First-principles data

V<sub>2</sub>Se<sub>2</sub>S (space group C2/m) / r²SCAN / magnetization M 0.00 Bohr magnetons per atom
TiCoH<sub>4</sub> (space group P4/mmm) / r²SCAN / magnetization M 0.08 Bohr magnetons per atom
NaC<sub>6</sub> (space group P6<sub>3</sub>/mmc) / r²SCAN / magnetization M 0.00 Bohr magnetons per atom
Ba<sub>2</sub>AuAlGe<sub>2</sub> (space group Imm2) / PBE / magnetization M 0.00 Bohr magnetons per atom
K<sub>3</sub>NaPt<sub>2</sub>As<sub>4</sub> (space group Pmmn) / r²SCAN+rVV10 / magnetization M 0.00 Bohr magnetons per atom
La<sub>2</sub>BrCl<sub>5</sub> (space group Pm) / r²SCAN+rVV10 / magnetization M 0.00 Bohr magnetons per atom
NaRhSnO<sub>4</sub> (space group Imma) / r²SCAN / magnetization M 0.00 Bohr magnetons per atom
Pt<sub>11</sub>In<sub>5</sub> (space group P2/m) / r²SCAN / magnetization M 0.00 Bohr magnetons per atom
V7O8 (space group Amm2) / r²SCAN+U / magnetization M 0.00 Bohr magnetons per atom
HoNiC<sub>2</sub> (space group Amm2) / PBE (remark: 4f moments left out) / magnetization M 0.00 Bohr magnetons per atom
NiTeSe (space group P-3m1) / r²SCAN / magnetization M 0.00 Bohr magnetons per atom
RbAu (rubidium auride) (space group P6<sub>3</sub>/mmc) / HSEsol / magnetization M 0.00 Bohr magnetons per atom
HfNbIr<sub>3</sub>Zn (space group P4/nmm) / r²SCAN / magnetization M 0.00 Bohr magnetons per atom
GdRh<sub>3</sub>H<sub>4</sub> (space group Pm-3n) / r²SCAN / magnetization M 0.89 Bohr magnetons per atom
RbFe(SeO<sub>3</sub>)<sub>2</sub> (space group P6<sub>3</sub>mc) / r²SCAN+U / magnetization M 0.00 Bohr magnetons per atom
NaLaSe<sub>2</sub> (space group R-3m) / r²SCAN+rVV10 / magnetization M 0.00 Bohr magnetons per atom
AcAuSn (space group P6<sub>3</sub>mc) / r²SCAN+rVV10 / magnetization M 0.00 Bohr magnetons per atom
MgCdSiS<sub>4</sub> (space group I-4) / r²SCAN+rVV10 / magnetization M 0.00 Bohr magnetons per atom
CsCuO2 (space group Fd-3m) / r²SCAN+rVV10 / magnetization M 0.04 Bohr magnetons per atom
Mg<sub>3</sub>Mn<sub>2</sub>Co<sub>2</sub>H<sub>12</sub> (space group Pm) / r²SCAN (remark: the magnetic order is undecided) / magnetization M 0.48 Bohr magnetons per atom
Li<sub>2</sub>GeO<sub>3</sub> (lithium metagermanate) (space group Cmc2<sub>1</sub>) / HSE06 / magnetization M 0.00 Bohr magnetons per atom
CoF<sub>2</sub> (cobalt(II) fluoride) (space group P-3m1) / r²SCAN+rVV10 (remark: the magnetic order is undecided) / magnetization M 0.00 Bohr magnetons per atom
Be<sub>3</sub>B<sub>12</sub>C<sub>2</sub> (space group R3m) / r²SCAN / magnetization M 0.00 Bohr magnetons per atom
BaLu<sub>2</sub>O<sub>4</sub> (space group Cmcm) / r²SCAN / magnetization M 0.00 Bohr magnetons per atom
Li2Ba2Ca (space group I4/mmm) / r²SCAN / magnetization M 0.11 Bohr magnetons per atom
Ni<sub>2</sub>SbTe<sub>2</sub> (space group P6<sub>3</sub>/mmc) / PBE / magnetization M 0.00 Bohr magnetons per atom
CsAg<sub>2</sub>TaS<sub>4</sub> (space group I-42m) / r²SCAN+rVV10 / magnetization M 0.00 Bohr magnetons per atom
Ca<sub>4</sub>PtAu<sub>2</sub>Pb (space group I4/mmm) / r²SCAN / magnetization M 0.00 Bohr magnetons per atom
thortveitite-type cadmium pyrovanadate / r²SCAN+rVV10 / magnetization M 0.00 Bohr magnetons per atom
B2 titanium nitride / PBE / magnetization M 0.00 Bohr magnetons per atom
ZnTe (zinc telluride) (space group P6<sub>3</sub>/mmc) / PBE / magnetization M 0.00 Bohr magnetons per atom
CdMoBr<sub>6</sub> (space group C2) / r²SCAN+rVV10 / magnetization M 0.25 Bohr magnetons per atom